First-principles data

van der Waals stack of two oppositely oriented PtS2 monolayers in the AbC AcB arrangement, P_⊥ = 1 GPa, sites bottom → top, anions uppercase by optB86b-vdW (remark: not checked against measurements) → computed energy gap 0.99 eV
a-Si3N4 slab carrying 4.3 F and 4.3 NH per nm² of surface, etch step (*N)2SiF2 + HF(g) + H2O(g) → (*N)SiF3 + *NH + H2O(g) (HF breaking the Si-N back bond, with H2O as the proton's relay; once the site has reacted with 1 HF), at the Si atom initially bonded to two F (1.58, 1.58 Å) and two N (1.72, 1.74 Å), 1.72 Å bond cleaved, 1.16 nm² surface cell by r2SCAN+rVV10 (remark: its edge-sharing tetrahedra may be unusually reactive; one patch of a glass that a learned potential made; one site of one small amorphous model; the surface is metastable, as it has a lower form) → vacuum-aligned highest occupied level of the product slab, free of gaseous products -6.06 eV, vacuum-aligned lowest unoccupied level of the product slab, free of gaseous products -1.87 eV, change in supercell dipole along the outward surface normal, from the pre-reaction surface to the post-reaction surface free of gaseous products 0.14 e Å
α-cristobalite SiO2(101) with 4.9 single silanols per nm², reaction O-TaCl4* + BEt3 → O-TaEtCl3* + BEt2Cl (ligand swap with a co-reactant; following O-H* + TaCl5 → O-TaCl4* + HCl; the grafted Ta is bonded to one O and one OH of the surface), 1.63 nm² cell by transition-state theory on r2SCAN+rVV10 (remark: not checked against measurements; a higher saddle may lie on the way) → log k (base 10, s⁻¹) referenced to the adsorbed state, T = 100 °C -3.1, log k (base 10, s⁻¹) referenced to the adsorbed state, T = 200 °C 0.2, log k (base 10, s⁻¹) referenced to the adsorbed state, T = 300 °C 2.4, log k (base 10, s⁻¹) referenced to the adsorbed state, T = 400 °C 4.0
polar Pca2₁ Hf0.5Zr0.5O2 containing Ca on 3.12% of cation sites together with compensating O-site vacancies on 1.56% of O sites, (111) epitaxial film, -3% biaxial strain, alloy modeled by one Zr16Hf15CaO63 SQS, polarization reversal of 32 formula units along the lowest path found without constraints by r2SCAN+rVV10 → transition-state cell volume normalized per cation site 32.64 Å³, computed energy gap (at the transition state) 4.10 eV
CH3C(O)CHCCH2/ScSi(010) (Sc/Si-terminated, axis convention c < a < b) by detailed balance with unit sticking on r2SCAN+rVV10//rev-vdW-DF2 (remark: the same calculation in rev-vdW-DF2 missed its lab check on binding energies; the program warned about an electronic state) → log10 of the rate constant for desorption in s⁻¹ at 200 °C -22.3, log10 of the rate constant for desorption in s⁻¹ at 300 °C -15.1, log10 of the rate constant for desorption in s⁻¹ at 400 °C -10.0
amorphous InGaZnO4, O atom (bonded to 2 Ga and 1 Zn; 2.71 Å from the defect) at an O vacancy (charge 0; the missing O was bonded to 1 Ga and 3 Zn; nearest metals Ga at 1.5 Å, Zn at 1.5 Å, Zn at 2.6 Å, Zn at 2.7 Å and Ga at 3.6 Å) by DFT-r2SCAN (remark: not checked against measurements; a learned potential made the glass; with the core hole its sign may differ) → initial-state contribution to the O 1s binding energy shift from the average over O atoms in the defect-free film 0.55 eV, initial-state O 1s core-level shift (CLS) from the same atom's binding energy in the pristine structure 0.14 eV
adsorbate-free Mo (110) facet, surface Mo atom (bonded to 10 Mo, and to Si of the adsorbate; 0.1 Å above the adsorbate-free surface's top heavy atom) beside reacted SiHCl3 (split into SiH (on Mo) and 3 × Cl (on Mo)), coverage = 0.89/nm2 by r2SCAN on r2SCAN+rVV10 geometries (remark: other products may be lower) → net Bader charge of the molybdenum atom in the ground state 0.10 e, Bader charge on Mo in the core-hole state, including the charge of the hole -0.35 e
gas-phase DEA reaction CHFClI + e⁻ → CHClI⁻ + F by PBE0-D3(BJ)//ωB97X-D3(BJ) (remark: not checked against measurements) → thermochemical threshold at 0 K 2.90 eV
anatase TiO2 supercell of 8 formula units with 1 Ti replaced by Sc and 1 H added interstitially, lowest-energy config. found, stress = 0, SG Cm by r2SCAN+rVV10 (remark: not checked against measurements) → mean bond distance around Ti 1.942 Å, Ti effective coordination number 5.8, mean bond distance around Sc 2.073 Å, Sc effective coordination number 5.9, mean bond distance around H 0.975 Å, H effective coordination number 1
a-InZnO (In:Zn = 1:3), In atom (with a share of the trapped electrons; neighbours O at 2.16, 2.19, 2.22 and 2.28 Å; nearest metal Zn at 2.77 Å; 1.89 Å from the defect) at an O vacancy (charge 0; the missing O was bonded to 2 In and 2 Zn; nearest metals Zn at 1.5 Å, In at 1.9 Å, In at 2.4 Å, Zn at 2.6 Å and Zn at 3.0 Å) by r2SCAN ΔSCF (remark: not checked against measurements; a learned potential made the glass; it may ionize in a larger cell; includes a lasting rearrangement of the glass) → In 3d core-level shift (CLS) from the mean In binding energy in the pristine film -0.51 eV
amorphous oxide with a metal composition of In:Ga:Zn = 3:1:1, O atom (bonded to 2 In and 2 Zn; 3.10 Å from the defect) at an O vacancy (charge 0; the missing O was bonded to 3 In; nearest metals In at 1.7 Å, In at 1.8 Å, In at 2.2 Å, In at 3.2 Å and Ga at 3.6 Å) by LAK on r2SCAN geometries (remark: such values missed their lab check; a learned potential made the glass; the sign means little, as η is near 1) → NQCC C_Q for ¹⁷O -2.91 MHz
crystalline GaF3 [R-3c], etch reaction GaF3(s) + 2 Hhfac(g) → GaF(hfac)2(g) + 2 HF(g) by RPBE//r2SCAN+rVV10 (remark: only r2SCAN+rVV10 has a lab check's verdict) → energy of the overall reaction per atom removed 0.76 eV
isolated neutral Si–In diatomic system, lowest-lying state found, classical elastic scattering, repulsive part of the interaction, vs. relative kinetic energy by scalar-relativistic CCSD(T) (remark: not checked against measurements) → elastic momentum-transfer cross section Q_m at 100 eV 3.82 Å², elastic momentum-transfer cross section Q_m at 300 eV 2.34 Å², elastic momentum-transfer cross section Q_m at 1000 eV 1.21 Å², elastic momentum-transfer cross section Q_m at 3000 eV 0.576 Å²
reaction Ir(C2H4)2(Cp)* + H* → Ir(C2H4)2* + CpH* on Si-terminated IrSi(011) (axes b < a < c) by harmonic transition-state theory on optB88-vdW//rev-vdW-DF2 (remark: the same calculation in rev-vdW-DF2 missed its lab check on barriers; the path may rise further; only an estimate, as no saddle converged) → log10(k_rev/s⁻¹) at 300 °C, per site at unit coverages -13.3
Ir(111), with a quarter layer of O in fcc hollows (2×2), surface Ir atom (bonded to 9 Ir, and to O of the adsorbate; 1.2 Å below the adsorbate-free surface's top heavy atom; one of 2 alike) beside intact adsorbed RuO4, coverage 0.98 per nm² by RPBE ΔSCF on r2SCAN+rVV10 geometries (remark: its lab check passed, but had no case like this; a bond of the surface opens) → E_B(Ir 4f7/2) (E_F = 0, calibrated to one experimental line) 60.78 eV, ΔE_B(Ir 4f7/2) relative to the substrate line -0.03 eV
sphalerite-type Al0.75Sc0.25N with 6.25% Mg occupancy of the cation sites and a compensating vacancy fraction of 2.08% on the N sites, stress-free, Al33Sc12Mg3N47 SQS supercell, one configuration by DFT-PBEsol (remark: not checked against measurements) → ΔE relative to wurtzite 113.3 meV per formula unit
N occupying the oxygen site in amorphous 2:2:1 In-Ga-Zn oxide, on a threefold-coordinated O site with In neighbors at 2.04, 2.06 and 2.07 Å in the pristine host by HSE06 (relaxed in HSE06) (remark: a learned potential made the glass; not checked against measurements, and a related check on crystals missed; one site in one model) → effective correlation energy U_eff -0.10 eV
diamond cubic Si [Fd-3m], interstitial Ga, in its lowest form at each charge by DFT-HSE06 → formation energy relative to the unstrained crystal at -1.5% hydrostatic volume strain, charge +1, Fermi energy at the valence band edge 139 meV, formation energy relative to the unstrained crystal at +1.5% hydrostatic volume strain, charge +1, Fermi energy at the valence band edge -135 meV, strain-induced shift in formation energy under -2% in-plane biaxial strain on (001), q = +1, E_F = E_VBM 316 meV, strain-induced shift in formation energy under +2% in-plane biaxial strain on (001), q = +1, E_F = E_VBM -70 meV, change in defect formation energy at -1% strain under uniaxial stress along [110], charge state +1, Fermi level at the VBM 125 meV, change in defect formation energy at +1% strain under uniaxial stress along [110], charge state +1, Fermi level at the VBM -17 meV
hexagonal Hf [P6_3/mmc], I_1 stacking fault on (0001), normal strain of −3% across the plane (negative = compressive), σ_⊥ held at the resulting value and its work included by RPBE on r2SCAN geometries (remark: not checked against measurements) → fault energy per unit area 202 mJ/m²
V_O with added N near the a-HfO2/a-InGaZn4O7 interface, 0.2 Å from interface 1 on the amorphous HfO2 side by DFT-HSE06 (remark: one site in one model; the defect moves or rebonds away from this site; a lower structure may be missing; includes a wider rearrangement of the stack; not checked against measurements) → passivation reaction energy at the midgap Fermi level of amorphous InGaZn4O7, chemical potential set by N2 molecules (negative if exothermic) 4.22 eV, ΔE_pass for NH3 → passivated defect + 3/2 H2, E_F at midgap of a-InGaZn4O7 (negative = exothermic) 5.33 eV
a free-standing (101) film of 4 cation layers cut from polar orthorhombic (Pca21) Hf0.5Zr0.5O2, polar axis c, Hf and Zr in alternate planes, with 3 H2O taken up on each face and 1 × (H⁺ taken off on the positive face and H⁺ added on the negative face) per 37 Å² cell by r2SCAN+rVV10 (remark: not checked against measurements; sensitive to the arrangement of H; the k-mesh can miss a band edge) → electron affinity from the bulk CBM at the positive polar surface 2.30 eV, electron affinity from the bulk CBM at the negative polar surface 1.17 eV
the gas-phase dissociative electron attachment e⁻ + RhHCl → RhH⁻ + Cl by CCSD(T)//ωB97X-D3(BJ) (remark: not checked against measurements; spin-contaminated) → thermochemical threshold at 0 K 2.24 eV
anatase TiO2 with 1 In for Ti and 1 Ta for Ti in 8 formula units, lowest arrangement found, stress-free, space group P-42m by r2SCAN+rVV10 (remark: not checked against measurements; its symmetry isn't settled) → Δr_max(O) from the ideal site 0.18 Å
amorphous oxide with a metal composition of In:Ga:Zn = 1:1:4, In atom (neighbours O at 2.10, 2.11, 2.12, 2.12 and 2.18 Å; nearest metal Zn at 2.98 Å; 4.72 Å from the defect) at an O vacancy (charge +1; the missing O was bonded to 4 Zn; nearest metals Zn at 1.8 Å, Zn at 1.9 Å, Zn at 2.0 Å, Zn at 3.0 Å and Zn at 3.3 Å) by DFT-r2SCAN (remark: a learned potential made the glass; it may ionize in a larger cell; this form is never the stable one in HSE06) → spin-up minus spin-down s-electron count in the atomic PAW sphere 0.006 electrons, l = 1 projected spin population in the atom's PAW augmentation sphere 0.000 electrons, net spin of d character in the atom's projector augmented-wave sphere 0.001 electrons